[vdW-DF-cx] CoPt4, (10-11) film, about 7 Å thick ({733} on the underlying cubic axes), with Ir for the outermost Pt: work function Φ = 5.34 eV
[r2SCAN] Pd4Au4Ag (space group I4/mmm), (100) surface plane, 4.2 Å film: surface energy = 1.49 J m-2
[HSE06] TiAlNb2C4 (space group C2/m), (010) surface plane, 7.7 Å film (remark: doubtful: it includes the strain energy of another functional's geometry): surface energy = 3.47 J m-2
[vdW-DF3-opt1] Ba2Sr3Ca4 (space group C2/m), (100) surface, 8.3 Å film (remark: doubtful: it includes the strain energy of another functional's geometry): surface energy = 0.50 J m-2